- ordered Hg0.75Cd0.25H [Immm]: r²SCAN+rVV10 density of states at the Fermi level with spin-orbit coupling 0.18 per eV per atom
- Sc8As3Te4Se [R-3m]: r2SCAN meta-GGA density of states at the Fermi level with spin-orbit coupling 0.45 per eV per atom
- Hf4ZrCo5 [P4/mmm]: r2SCAN meta-GGA density of states at the Fermi level with spin-orbit coupling 0.43 per eV per atom, E_coh (SOC) 5.68 eV/atom
- Rh3Ir3Pt [R-3]: r2SCAN meta-GGA density of states at the Fermi level with spin-orbit coupling 1.08 per eV per atom, E_coh (SOC) 5.74 eV/atom